Q: What does HSE give for the point defect C_S^{0} (site 2 of 2) in rhombohedral Y8CSe3S4 (R-3m) (32-atom supercell)?
A: The density of states within about 0.4 eV of the Fermi level is 0.269 states/eV per atom.

Q: What does HSE12s give for Ti2Mo2C3 (R-3m)?
A: The density of states within about 0.4 eV of the Fermi level is 0.249 states/eV per atom.

Q: What does r²SCAN give for orthorhombic Nb2MnFe2Al (Cmcm)?
A: The density of states within about 0.4 eV of the Fermi level is 0.701 states/eV per atom, the spin polarisation near the Fermi level is 20.81 %, the shear modulus (Hill average) is 107.5 GPa, the Young's modulus (Hill average) is 267.9 GPa, the largest spin moment on one atom is 2.131 μB and the energy of mixing from Nb2Mn3Al and Nb2Fe3Al in the P63/mmc structure is -21.93 meV/atom.

Task: estimate the HISS result for a vanadium-on-Cu substitution (site 2 of 2) in tetragonal Cu3AsSe4 (I-42m) (16.7% V-doped).
Answer: density of states within about 0.4 eV of the Fermi level 0.046 states/eV per atom